Calculated properties

Task: estimate the DFT (PBEsol) result for ZnIn2Se4 (I-4).
Answer: modulus of rigidity (Hill average) 18.92 GPa, VRH Young's modulus 47.95 GPa, elastic stiffness constant C11 48.98 GPa, elastic stiffness constant C12 28.70 GPa and elastic stiffness constant C13 25.87 GPa

Q: What does DFT (LDA) give for rutile SnO2 (P42/mnm) (-2.4% biaxial strain in the (001) plane)?
A: The electron effective mass is 0.19 mₑ.
Experiment gives unstrained SnO2 (P42/mnm) an electron mass of 0.3 m_e (density-of-states).